DFT results

crystal  case  method  remark  result
Sb solute at the bcc Mo Σ5 (001) twist grain boundary  one solute atom per 0.99 nm²  RPBE  only its sign in r2SCAN was checked against measurements  ΔW_sep per solute atom (Rice-Wang), as-cleaved solute site, negative for embrittlement -2.14 eV
S at the Ru(0001)/TiN(111) coincidence interface with N-terminated TiN  one solute atom per 1.01 nm², matched at 16:13 surface cells, rotated by 13.9°, TiN strained by 0.3% and 0.3%  RPBE  the same calculation in r2SCAN missed its lab check; an idealized interface, with no sites tried inside the TiN  Rice-Wang strengthening energy per solute atom (positive = strengthening, negative = embrittling), solute remaining on the Ru surface -2.67 eV
coherent Ir(111)/Ru(0001) interface doped with W  one solute atom per 0.77 nm², matched at 1:1 surface cells, rotated by 0°, Ru strained by 0.5% and 0.5%  DFT-PBEsol  the same calculation in r2SCAN missed its lab check; an idealized interface, with no sites tried inside the Ru; the conductor would break within itself first  Rice-Wang strengthening energy per solute atom (positive = strengthening, negative = embrittling), solute remaining on the Ru surface 2.73 eV
Mn at the coincidence interface of Rh(111) with N-terminated TiN(111)  one solute atom per 1.00 nm², matched at 16:13 surface cells, rotated by 13.9°, TiN strained by -0.4% and -0.4%  DFT-r2SCAN  this method missed its lab check; an idealized interface, with no sites tried inside the TiN; the host has moments that may be an artifact  solute-induced change in the work of separation per solute atom in the Rice-Wang model, solute on the TiN side after fracture (negative = embrittling) -0.08 eV; change in work of separation per unit area, solute on the TiN fracture surface -0.01 J/m^2
Zn at the Σ13 symmetric tilt grain boundary of fcc Cu with boundary plane (510) and tilt axis [001]  one solute atom per 0.98 nm²  DFT-r2SCAN  only its sign was checked against measurements  ΔW_sep per solute atom (Rice-Wang), as-cleaved solute site, negative for embrittlement -0.05 eV; areal change in separation energy caused by the solute, with no solute rearrangement to other sites on the fracture surface -0.01 J/m^2
Cu at the CSL interface of Mo(110) with two graphene layers  one solute atom per 1.12 nm², matched at 16:22 surface cells, rotated by 6.2°, graphene strained by -0.1% and -2.6%  RPBE+D4  the same calculation in r2SCAN missed its lab check; an idealized interface, with no sites tried inside the graphene; its dispersion energy is unsure; its electronic state is unsure  change in work of separation per solute atom (Rice-Wang model, solute left on the graphene surface, negative for embrittlement) 3.21 eV